Computed values

| crystal | space group | case | method | result |
|---|---|---|---|---|
| Cr3Si11O16Se9 | P-3m1 | - | r2SCAN+rVV10 | calculated derivative of the energy gap with respect to ln V -0.34 eV; pressure coefficient of the energy gap (dE_g/dp) 11.8 meV per GPa; calculated dE_g^dir/d ln V -0.05 eV; relative increase in magnetic moments upon 1% volume expansion 0.14 % |
| TlHgF3 | Pnma | - | r2SCAN+rVV10 | volume per atom 16.6 Å³/atom |
| CrVAs2O6 | P-31c | transition: Néel | r2SCAN+rVV10 fit to orders, Monte Carlo | Néel temperature TN from a fit to the energies of magnetic orderings 214 K |
| BeK4Sb2 | R-3m | - | r²SCAN | formation energy -0.50 eV atom⁻¹ |